Within HSE06, BaAlSiF(1 0 0) (space group P4/nmm) (12.6 Å film) is found to have a calculated band gap of 0.3 eV. Mo2SeTe3 (space group P2/m) was studied in rVV10, where its lowest optical phonon at the zone centre (negative if imaginary) equals 21.21 cm⁻¹. Within HISS, Ba<sub>4</sub>N<sub>2</sub>HBr(11-20) (space group R-3m) (4.0 Å film) is found to have an electron affinity of 0.9 eV. A lutetium-for-molybdenum substitution in ε-MoO<sub>3</sub> (1 in 8) was studied in TM, where its calculated widest gap near the Fermi level equals 0.888 eV and its calculated gap between filled and empty levels equals 0.888 eV. As measured, undoped MoO3 (Pnma) has an optical gap of 3.1 eV (commercial sample, approximate, optical absorption edge). A neutral native arsenic interstitial in Ga<sub>7</sub>P<sub>3</sub>As<sub>3</sub>Sb (space group Cm) (42-atom cell) was studied in r2SCAN, where its largest shift of a host atom equals 1.248 Å. Within PBEsol, LaPtBN(1 0 0) (space group P4/nmm) (5.7 Å film) is found to have a surface energy of 1.8 J/m². Within HSE06, Ta<sub>3</sub>Mo<sub>5</sub>C<sub>4</sub>N<sub>4</sub> (space group Cm) is found to have a density of states within about 0.4 eV of the Fermi level of 0.247 states/eV per atom. A neutral La vacancy in LaPdGeP (space group P4/nmm) (32-atom cell, from the pure elements) was studied in HSE06 (remark: doubtful: it includes the strain energy of another functional's geometry), where its formation energy equals 5.6 eV. Within HISS+SOC, intermetallic ZnGaBi(1 1 0) (space group F-43m) (4.6 Å film) (remark: doubtful) is found to have a work function of 4.2 eV. intermetallic CuInSn<sub>2</sub>(1 1 0) (space group P4/mmm) (4.5 Å film) was studied in HSE06 (remark: doubtful), where its density of states within about 0.2 eV of the Fermi level equals 0.481 states/eV per atom. Within r2SCAN, a slab model of the (110) surface of intermetallic HfTiMoNi (about 9 Å thick, with Co for the outermost Ni) (remark: doubtful) is found to have a density of states within about 0.2 eV of the Fermi level of 0.744 states/eV per atom, a spin polarisation near the Fermi level of -12.11 % and a largest spin moment on one atom of 1.327 μB. Within EAM (force field), intermetallic Co<sub>3</sub>NiCu<sub>3</sub>(11-20) (space group R3m) (4.9 Å film) is found to have a surface energy of 2.0 J/m². intermetallic RhPt<sub>4</sub>Al<sub>5</sub>(1 0 1) (space group P4/m) (5.6 Å film) was studied in HSE06, where its calculated band gap equals 0.0 eV. The (0 0 1) surface plane of lanthanum chromium oxide La<sub>2</sub>CrO<sub>6</sub> (space group C2/c) (12.0 Å film) was studied in SevenNet-l3i5 (machine-learned potential), where its surface energy equals 0.6 J/m². Hf8Si (space group I4/mmm) was studied in LDA (remark: doubtful: it includes the strain energy of another functional's geometry), where its formation energy equals -0.1 eV per atom. Within HSE06, a slab model of the (010) surface of iridium manganese telluride Ir<sub>2</sub>MnTe<sub>6</sub> (about 8 Å thick (on the ordered crystal's own axes), with Nb for the outermost Ir) is found to have a net magnetic moment of 0.5 μB per atom. A nickel-for-ruthenium substitution (site 1 of 3) in tantalum ruthenium silicide Ta<sub>2</sub>Ru<sub>3</sub>Si<sub>2</sub> (space group R3m) (1 in 12) was studied in r2SCAN, where its lattice constant a equals 4.219 Å, its lattice constant c equals 20.64 Å, its mean distance from the doped site to its 11 nearest neighbours equals 2.678 Å and its change in volume per atom equals -0.954 %. Mg3CdTa4Cu16 (space group P-43m) was studied in PET-OMAD-S (machine-learned potential), where its shear modulus (Hill average) equals 58.38 GPa, its Young's modulus (Hill average) equals 153.7 GPa, its highest zone-centre vibration of the computed cell equals 347.2 cm⁻¹, its energy of mixing from MgTaCu4 and CdTaCu4 in the F-43m structure equals -1.617 meV/atom, its Poisson's ratio (Hill average) equals 0.317 and its longitudinal speed of sound in a polycrystal equals 4.672 km/s. The (11-20) surface of FrLuS2 (space group R-3m) (9.9 Å film) was studied in r2SCAN, where its ionization potential equals 4.0 eV. Within r2SCAN-L, a neutral tin vacancy (next to 1 Ge and 3 Sn) in Sn<sub>3</sub>Ge<sub>3</sub>Si<sub>2</sub> (space group R3m) (32-atom cell, from the pure elements) (remark: doubtful: it includes the strain energy of another functional's geometry) is found to have a formation energy of 0.2 eV. In3BiSe (space group P21/m) was studied in r2SCAN, where its formation energy equals -0.2 eV per atom. A selenium-for-sulfur substitution (site 1 of 4) in WSnS<sub>2</sub>Te<sub>2</sub> (space group P1) (1 in 8) was studied in r2SCAN (remark: doubtful: it includes the strain energy of another functional's geometry), where its substitution energy equals 0.3 eV. Within HSE06, Sr4S3 (space group R-3m) is found to have a calculated band gap of 0.0 eV. Within rVV10, the tin platinum selenide Sn<sub>2</sub>PtSe<sub>6</sub> (space group C2/m) is found to have a volume of 25 Å³ per atom.